compound & space group & functional & absorption cross section per particle volume (C$_{abs}$/V) for a small sphere immersed in water, 400 to 700 nm [μm²/μm³] & absorption cross section per particle volume (C$_{abs}$/V) for a small sphere immersed in water, 700 to 1350 nm [μm²/μm³] \\
\hline
Rh$_3$S$_4$ & Fd$\bar{3}$m, #227 & DFT-r2SCAN & 15 & 10 \\
PdPt$_5$Cu$_4$ & P4/mmm, #123 & DFT-r2SCAN & 17 & 3.2 \\
Y$_2$Rh$_5$Ge$_2$Bi & P4/mbm, #127 & DFT-r2SCAN & 15 & 5.7 \\
BaRh5As3 & Cmcm & DFT-r2SCAN & 15 & 4.3 \\
Pd$_5$Pt$_5$Cu$_2$ & C2/m, #12 & DFT-r2SCAN & 14 & 2.4 \\
Zn$_4$Ga$_4$Al & I4/mmm, #139 & DFT-r2SCAN & 2.9 & 0.94 \\
Ba2MgGa3Sn4 & P-4m2 & DFT-r2SCAN & 12 & 4.9 \\
Mg5TiIr6 & Immm & DFT-r2SCAN & 17 & 6.7 \\
Y5RhPt2 & Pbam & DFT-r2SCAN & 22 & 5.8 \\
Ca$_2$NiRh$_3$Sn$_4$ & P$\bar{4}$m2, #115 & DFT-r2SCAN & 30 & 5.6 \\
Ga$_3$Al & Cmmm, #65 & DFT-r2SCAN & 1.5 & 0.40 \\
LaPdAl$_4$ & Pmma, #51 & DFT-r2SCAN & 11 & 3.8 \\
Sr$_2$Au$_4$InGa$_3$ & P$\bar{4}$m2, #115 & DFT-r2SCAN & 26 & 4.8 \\
Ba2Pd4In3Bi & P-4m2 & DFT-r2SCAN & 33 & 4.0 \\
LaRhCuSi2 & I-4m2 & DFT-r2SCAN & 21 & 7.6 \\
Sr$_3$Pt$_4$In$_4$ & Immm, #71 & DFT-r2SCAN & 22 & 5.8 \\
Sr$_3$Co$_2$O$_7$ & I4/mmm, #139 & r2SCAN+U & 36 & 9.0 \\
Sc3HfTi2N6 & C2/m & DFT-r2SCAN & 28 & 14 \\
Pd2Cu2Ag3 & Cmmm & DFT-r2SCAN & 22 & 5.1 \\
La$_2$Cu$_4$AgGe$_3$ & P$\bar{4}$m2, #115 & DFT-r2SCAN & 18 & 6.1 \\
TiPdIn$_2$ & P4/mmm, #123 & DFT-r2SCAN & 14 & 5.9 \\
Ag$_5$GaTe$_6$ & C2/m, #12 & r2SCAN+rVV10 & 25 & 6.8 \\
Ca2NiSn3 & Cm & DFT-r2SCAN & 15 & 5.4 \\
La8Zn & I4/mmm & DFT-r2SCAN & 13 & 2.9 \\